## tetragonal Ba$_{2}$TeF$_{2}$ [I4/mmm], (1 0 3) facet
r²SCAN+rVV10 results
IP: 3.43 eV

## trigonal MgSb$_{4}$Te$_{4}$ [P-3m1]
r²SCAN+rVV10 results
crystal density: 6.07 g cm⁻³
decomposition energy ΔE$_{d}$ (compound minus competing phases): 26 meV/atom
cohesive energy: 2.83 eV atom⁻¹
DOS at E$_{F}$: 0.02 per eV per atom

## Li4Hg2O3 [C2/m], (111) surface
r²SCAN results
IP: 4.81 eV

## monoclinic SrMo$_{2}$O$_{5}$ [Cm]
r²SCAN results
enthalpy of formation: -2.40 eV atom⁻¹

## La3Th4Ga3 [P63mc]
r²SCAN results
crystal density: 8.50 g cm⁻³
decomposition energy ΔE$_{d}$ (compound minus competing phases): 62 meV/atom
cohesive energy: 4.76 eV atom⁻¹
DOS at E$_{F}$: 0.76 per eV per atom

## Ta3C2 [R-3m], (01-18) surface
r²SCAN results
work function: 3.58 eV

## monoclinic K$_{3}$SnOF$_{5}$ [P2$_{1}$]
r²SCAN results
net spin moment: 0.00 Bohr magnetons per atom

## Cs3MgInSn3 [Pmn21]
r²SCAN results
crystal density: 4.01 g cm⁻³
decomposition energy ΔE$_{d}$ (compound minus competing phases): 37 meV/atom
cohesive energy: 2.31 eV atom⁻¹

## orthorhombic MnFe$_{3}$B$_{2}$ [Pmmn]
PBEsol+DMFT at 600 K with a fixed double counting results
magnetic-ion share of the DMFT DOS at the gap edge where that share is smaller (0 if gapless or if a wide band sets the gap): 0.00 %

## orthorhombic La$_{2}$PdIrO$_{6}$ [Ima2]
r²SCAN results
net spin moment: 0.10 Bohr magnetons per atom

## Li3Fe(O2)3 [P6322]
HSE results
computed E$_{g}$^dir: 2.40 eV
crystal density: 2.95 g cm⁻³

## orthorhombic Eu$_{2}$Y$_{2}$Se$_{5}$ [Pbam]
r²SCAN results
volume per atom: 28.2 A^3/atom

## ZnCrTiSe3S [Cm]
r²SCAN+rVV10 results
computed E$_{g}$^dir: 0.46 eV

## monoclinic LiCu$_{3}$MnTeO$_{6}$ [C2]
r²SCAN+U results
shear modulus μ: 37 GPa
E: 98 GPa

## K5TiWO2F11 [Cm]
r²SCAN results
volume per atom: 17.7 A^3/atom

## tetragonal PdAgGa$_{2}$ [P4/nmm]
r²SCAN results
enthalpy of formation: -0.32 eV atom⁻¹